{"formula": "Br4Sb2Zn5", "sg": "No. 5", "xc": "r2SCAN meta-GGA", "r2SCAN electronic dielectric constant": 5.84}
{"formula": "AlMo2Si5Tc", "sg": "No. 107", "xc": "r2SCAN meta-GGA", "density ρ [g/cm^3]": 6.31, "energy relative to the most stable decomposition products [meV/atom]": 15, "cohesive energy (E_coh) [eV per atom]": 5.46, "total DOS at the Fermi energy [per eV per atom]": 0.07}
{"formula": "AgBrI", "sg": "No. 8", "case": "wavelength: 700, thickness: 10", "xc": "r2SCAN, for the best-conducting or the mean polarisation", "ħω_p of the lowest plasmon (most conductive polarisation or polarisation average) [eV]": 3.07, "interband onset energy (interband ε₂ = 1, best-conducting or average polarisation) [eV]": 0.72}
{"formula": "ZnSb2O6", "sg": "P42/mnm", "xc": "r2SCAN meta-GGA", "r2SCAN electronic dielectric constant": 4.21}
{"formula": "ScOF (scandium oxyfluoride)", "sg": "No. 74", "xc": "r2SCAN meta-GGA", "density ρ [g/cm^3]": 3.17, "energy relative to the most stable decomposition products [meV/atom]": 142, "cohesive energy (E_coh) [eV per atom]": 6.52}
{"formula": "SnS2 (tin disulfide)", "sg": "No. 7", "xc": "r2SCAN meta-GGA", "electron band mass [m0]": 0.58}
{"formula": "anti-Ruddlesden–Popper As2Ba4O", "sg": "No. 139", "xc": "r2SCAN+rVV10", "density ρ [g/cm^3]": 5.22, "energy relative to the most stable decomposition products [meV/atom]": -26, "cohesive energy (E_coh) [eV per atom]": 4.35}
{"formula": "Br2Cl4Ge3", "sg": "No. 2", "xc": "r2SCAN meta-GGA", "high-frequency relative permittivity": 4.37}
{"formula": "Ba2FeTaO6 (barium iron tantalate)", "sg": "No. 166", "xc": "r2SCAN meta-GGA", "magnetic moment [Bohr magnetons per atom]": 0.0}
{"formula": "Ti2NbB4", "sg": "Pmm2", "xc": "DFT (PBEsol)", "cell volume per atom [Å3/atom]": 10}
{"formula": "Os2TcZr3", "sg": "No. 164", "xc": "linear response in PBEsol", "dimensionless e-ph coupling constant": 0.14}
{"formula": "BaIn2La", "sg": "No. 123", "xc": "r2SCAN meta-GGA", "cell volume per atom [Å3/atom]": 35}
{"formula": "V2O5 (vanadium pentoxide)", "sg": "No. 62", "xc": "r2SCAN, of the electrons alone, at long wavelengths", "birefringence δ": 0.422, "RI": 2.205, "observed": "V2O5 (Pmmn): refractive index = 2.42"}
{"formula": "HgPo", "sg": "P63/mmc", "xc": "r2SCAN+rVV10", "formation enthalpy [eV per atom]": 0.1}
{"formula": "C2Cs2Pd", "sg": "No. 164", "xc": "HSE06 hybrid DFT", "computed electronic band gap [eV]": 2.6}
{"formula": "BiTe2", "sg": "No. 129", "xc": "r2SCAN+rVV10", "width of the photon-energy range with indefinite permittivity [eV]": 0.44, "C* value in CIELAB colour space": 3, "L* value": 84, "color coordinate a*": 2, "color coordinate b*": -2, "minimum principal-axis plasma energy ħω_p,min [eV]": 2.16}
{"formula": "SrCuPF", "sg": "P4/nmm", "xc": "r2SCAN meta-GGA", "computed electronic band gap [eV]": 0.0}
{"formula": "AuHg2N2Sc3", "sg": "No. 164", "xc": "r2SCAN+rVV10", "density ρ [g/cm^3]": 9.95, "energy relative to the most stable decomposition products [meV/atom]": 147, "cohesive energy (E_coh) [eV per atom]": 4.67, "total DOS at the Fermi energy [per eV per atom]": 0.34}
{"formula": "NdOBr (neodymium oxybromide)", "sg": "No. 129", "xc": "r2SCAN+rVV10", "static dielectric constant": 13}
{"formula": "AsOTbZn", "sg": "No. 129", "xc": "PBEsol, harmonic", "lowest non-acoustic phonon frequency at Γ using the PBEsol functional (negative values denote imaginary modes) [1/cm]": 54, "highest Γ-point phonon frequency without LO-TO splitting (PBEsol) [1/cm]": 507, "min ωph(q) over cell-doubling q (PBEsol, < 0 if imaginary) [1/cm]": 29, "GGA-PBEsol frequency of the leading phonon instability (negative, 0 if absent) [1/cm]": 0, "PBEsol wavenumber of the highest phonon mode [1/cm]": 572, "centroid of the PBEsol phonon density of states [1/cm]": 209}
{"formula": "PbTeTh", "sg": "No. 139", "xc": "DFT (PBEsol)", "300 K nanowire resistivity for a square cross section 8 nm on a side [uOhm cm]": 31.9}
{"formula": "tetragonal double perovskite AgAuCl6Cs2", "xc": "r2SCAN+rVV10", "computed lowest direct bandgap [eV]": 0.58}
{"formula": "Be2CoNi2Si2", "sg": "No. 166", "xc": "r2SCAN meta-GGA", "electrical resistivity at 300 K [uOhm cm]": 5}
{"formula": "Ca2Cu3Ga", "sg": "No. 8", "xc": "r2SCAN meta-GGA", "line resistivity at 8 nm linewidth and 300 K (square cross-section, r2SCAN) [uOhm cm]": 33.5}
{"formula": "CaCuIn2", "sg": "No. 140", "xc": "r2SCAN+rVV10", "density ρ [g/cm^3]": 6.15, "cohesive energy (E_coh) [eV per atom]": 3.12, "total DOS at the Fermi energy [per eV per atom]": 0.479}
{"formula": "HfNi2Si2", "sg": "No. 139", "xc": "phonons alone in PBEsol, at 300 K", "electron MFP at room temperature [nm]": 8.8}
{"formula": "Rb2K2H3(OH)", "sg": "Fmm2", "xc": "HSE06 hybrid DFT", "computed electronic band gap [eV]": 4.3}
{"formula": "GeO2 (germanium dioxide)", "sg": "No. 141", "xc": "r2SCAN meta-GGA", "conduction-band density of states effective mass [m0]": 0.295, "effective electron mass mn* in the direction of lowest mass [m0]": 0.289, "maximum directional electron effective mass [m0]": 0.322, "minimum vertical separation between the two lowest conduction bands near the CBM [eV]": 3.20, "m*_DOS,h [m0]": 9.361, "smallest principal effective mass of holes [m0]": 2.192}
{"formula": "CrTeCl", "sg": "P3m1", "xc": "r2SCAN+rVV10", "electron band mass [m0]": 1.24}
{"formula": "ZrO2", "sg": "Pbcm", "xc": "r2SCAN meta-GGA", "formation enthalpy [eV per atom]": -3.7, "observed": "ZrO2 (phase not stated): formation enthalpy = -1097 kJ/mol, or -3.79 eV/atom (298 K)"}
{"formula": "NO3Cl", "sg": "P21", "xc": "vdW-DF3-opt2", "cell volume per atom [Å3/atom]": 16}
{"formula": "LiICl4 (lithium tetrachloroiodate)", "sg": "No. 15", "xc": "r2SCAN meta-GGA", "high-frequency relative permittivity": 3.73}